Calculated properties

compound & symmetry & functional & result \\
\hline
Y-Ir-Ga compound Y$_{3}$Ir$_{2}$Ga & P4/mmm, No. 123 & r²SCAN & zz component of the Ir electric-field-gradient tensor in its principal axis system -4.98 ×10²¹ V/m²; η of the EFG at Ir 0.00; Ir quadrupolar coupling constant C$_{Q}$ (absolute value) 98.2 MHz; highest nuclear quadrupole resonance frequency of iridium 49.1 MHz \\
Sc-Ir-Al compound ScIr$_{2}$Al & P4/mmm, No. 123 & r²SCAN & zz component of the Ir electric-field-gradient tensor in its principal axis system -9.34 ×10²¹ V/m²; η of the EFG at Ir 0.08 \\